First-principles data

Formula  Symmetry  System  Method  Remark  Result
In2O3 in the amorphous phase  -  O atom (bonded to 3 In; 2.75 Å from the defect) at interstitial H (charge -1; as H on metal; nearest metals In at 1.7 Å, In at 2.0 Å, In at 3.0 Å, In at 3.1 Å and In at 3.1 Å)  LAK on r²SCAN geometries  such values missed their lab check; a learned potential made the glass; usually not the lowest form at this charge; includes a lasting rearrangement of the glass  C_Q(¹⁷O) 4.72 MHz
free-standing slab model of the (011) surface of polar orthorhombic Pmn2_1 HfO2 containing 5 cation layers  -  indexed on a 3.4 × 5.1 × 3.8 Å cell, 1×2 cell, with 1 × (O²⁻ added on the positive face and O²⁻ taken off on the negative face) per 87 Å² cell  r²SCAN+rVV10  not checked against measurements; includes the effect of the field from its faces' net charge; it may have no barrier to the lower form; only metastable  half the slab's total excess 2D stress along the 6.81 Å lattice vector (tensile positive) 2.92 N/m; surface excess stress per side of the slab, at right angles to the 6.81 Å cell axis (negative if compressive) 2.90 N/m; absolute in-plane excess shear stress per surface parallel to the 6.81 Å cell edge 0.43 N/m
the aqueous cleavage of the Si-O bond of SiF3-OH by OH⁻  -  3 further explicit waters, etchant at 1 mol/L, an alternative to the lowest path found, associative path  ωB97M-V/C-PCM//B3LYP-D4  this method missed its lab check  ΔG‡ at 25 °C (maximum rise in G from the reactants or any prior minimum) 73.0 kJ mol⁻¹
carbon dangling bond (three silicon neighbors) with added fluorine near the interface between SiO2 and the polar faces of 4H-SiC  -  distance from interface 2 1.0 Å, within 4H-SiC, (000-1) C-face in contact with SiO2  HISS  one site in one model; the site was built around H, so may be tight; a lower structure may be missing; not checked against measurements  ΔE_pass (molecular F2 reference, EF at 4H-SiC midgap, negative if exothermic) -3.10 eV; passivation reaction energy (negative if exothermic) from HF, releasing 1/2 H2 (Fermi level at mid-gap of 4H-SiC) -0.06 eV
amorphous In-Ga-Zn-O (In:Ga:Zn = 4:2:3)  -  O atom (bonded to 2 In and 1 Ga; 2.89 Å from the defect) at interstitial H (charge +1; as a hydroxyl; nearest metals Zn at 2.4 Å, In at 2.5 Å, Zn at 2.5 Å, In at 2.6 Å and In at 2.6 Å)  LAK on r²SCAN geometries  such values missed their lab check; a learned potential made the glass  C_Q(¹⁷O) 4.68 MHz
InGaZnO4  P2/m  Si on Ga's site next to Zn on Ga's site, Ga and Zn ordered in rows, charge +1, spin 1/2, about C1 symmetry, nucleus: O with 1 Zn at 1.97 Å and 3 In at 2.16 to 2.18 Å, 2.88 Å from the atom with the most spin  HSE06  -  principal component of A(¹⁷O) with the smallest absolute value 2.54 MHz; ¹⁷O HFC principal value Aii (second largest in magnitude) 2.67 MHz; largest-magnitude principal value of the ¹⁷O hyperfine tensor -17.9 MHz; core spin-polarisation contribution to A_iso(¹⁷O) 5.72 MHz
4H-silicon carbide  P6_3mc  Ni_Si center, 4H polytype, charge -2, spin 1, on the hexagonal site of Si, about C3v symmetry, nucleus: Si with 4 C at 1.82 to 1.91 Å, 3.1 Å from the atom with the most spin, mean of 3 alike  HSE06  the isotropic part lacks core polarization  eigenvalue of A(²⁹Si) closest to zero 2.03 MHz; ²⁹Si A-tensor principal component of second-largest magnitude 3.87 MHz; largest-magnitude principal component of A(²⁹Si) 4.37 MHz
bare, unpassivated NiSi(010) (space group No. 62, Pnma setting, b shortest)  -  Cl atom (bonded to Si of the surface; Cl-surface Si 2.18 Å) of reacted GeCl4 (split into Cl3Ge (on Ni and Si) and Cl (on Si)), areal coverage of 0.89 per square nanometer  r²SCAN+rVV10  the thin slab distorts; the surface is metastable, as it has a lower form; other products may be lower  z coordinate relative to the highest non-hydrogen atom of the slab without adsorbate 2.1 angstrom
gas-phase dissociation MoOCl(OtBu)⁻ → MoOCl⁻ + OtBu  -  -  ωB97M-V//ωB97X-D3(BJ)  not checked against measurements; a ground state's spin is unsure  reaction energy for dissociation at 0 K 4.31 eV
amorphous silicon oxyfluoride (SiOF) whose F atomic fraction is 7% (represented by Si36F8O68)  -  reaction Si-F + HBr → Si-Br + HF of one molecule with one Si-F bond, at one Si–F bond of length 1.58 Å chosen for an energetically low product, with nearest neighbours 1 F and 3 O for the attacked atom and 1 Si for the leaving atom  r²SCAN+rVV10  this method missed its lab check on reaction energies; the glass is a bond-switching model  ΔEr (free gas + empty glass → reacted glass + free gaseous byproduct, < 0 if favorable) 0.49 eV
the reaction CH3NCH* + O* → CH3NC* + OH* on Mo(321)  -  -  harmonic transition-state theory on rev-vdW-DF2  this method missed its lab check on barriers  log10 of the site-normalized forward rate constant in s⁻¹ at unit coverages, 200 °C -0.1; log10 of the site-normalized forward rate constant in s⁻¹ at unit coverages, 300 °C 2.2; log10 of the site-normalized forward rate constant in s⁻¹ at unit coverages, 400 °C 3.8; log10 of the reverse rate constant in s⁻¹ at 300 °C, per site at unit coverages 4.5
Si(110) with a full top-site H termination (one H per top Si atom) after adsorbing 4.8 HCl per nm²  -  removal of one surface atom as SiCl4(g), periodic surface cell, 1.25 nm² in area  RPBE//r²SCAN+rVV10  not checked against measurements; a rebuilt layer, which a real surface needn't reach; an upper bound  lowest removal energy found among the sites, with any ligands supplied by the surface 1.04 eV